Computed values

We ran DFT (PBEsol) on Cu3 Te2 [P-3m1] and found that its lowest zone-centre optic mode frequency (negative when imaginary) is 75.59 cm^-1, its phonon resistivity ρph perpendicular to c at T = 300 K is 15.25 uOhm cm, its phonon-induced electrical resistivity in the c direction at 300 K is 26.43 uOhm cm, its electron-phonon coupling parameter is 0.320 and its average distance an electron travels between collisions at 300 K is 9.984 nm. When Ag1 Pd1 Sn1 Zr1 [F-43m] is calculated with PET-MAD-S 1.6 (machine-learned potential), the lowest zone-centre optic mode frequency (negative when imaginary) is 90.11 cm^-1. We ran WC on B3 beryllium sulphide (under biaxial strain of +2% in the (110) plane) and found that its lowest zone-centre optic mode frequency (negative when imaginary) is 535.7 cm^-1. We ran DFT (LDA) on zinc(II) selenide [Fm-3m] (biaxially strained by +3% in the (001) plane, cell otherwise fixed) and found that its lowest zone-centre optic mode frequency (negative when imaginary) is -44.04 cm^-1. When MgTiCuZn [F-43m] (+3% biaxial strain in the (110) plane, other dimensions held) is calculated with SevenNet-l3i5 (machine-learned potential), the lowest zone-centre optic mode frequency (negative when imaginary) is 98.90 cm^-1. We ran DFT (r2SCAN) on Re4 Sc1 Ti1 [F-43m] and found that its lowest zone-centre optic mode frequency (negative when imaginary) is 125.8 cm^-1. We ran HSEsol on Lu2N [R-3m] and found that its lowest zone-centre optic mode frequency (negative when imaginary) is 106.7 cm^-1. When CrF6 [R-3] (at 2 GPa) is calculated with r2SCAN+rVV10, the lowest zone-centre optic mode frequency (negative when imaginary) is 128.3 cm^-1. When Cu1 Ga1 Ni1 [Amm2] is calculated with DFT (r2SCAN), the lowest zone-centre optic mode frequency (negative when imaginary) is 64.89 cm^-1. We ran DFT (r2SCAN) on Al2 As3 In4 Sb3 [P3m1] and found that its lowest zone-centre optic mode frequency (negative when imaginary) is 26.68 cm^-1. We ran DFT (r2SCAN) on NaTlI2 [R3m] and found that its lowest zone-centre optic mode frequency (negative when imaginary) is 42.76 cm^-1, its ε∞ (isotropic average) is 4.089, its static refractive index n(0) averaged over directions is 2.022 and its linear birefringence (e-ray index minus o-ray index) is 0.093. As measured, Ca2SiO4 (larnite, P21/c) has a size of the birefringence of 0.023 (at 589 nm). As measured, Ca2SiO4 (β (larnite), P21/c) has a refractive index of 1.715 (at 589 nm). When K2NiF4-type C2S is calculated with AM05, the lowest zone-centre optic mode frequency (negative when imaginary) is 191.2 cm^-1, the ε∞ (isotropic average) is 3.778, the static refractive index n(0) averaged over directions is 1.944 and the linear birefringence (e-ray index minus o-ray index) is 0.008.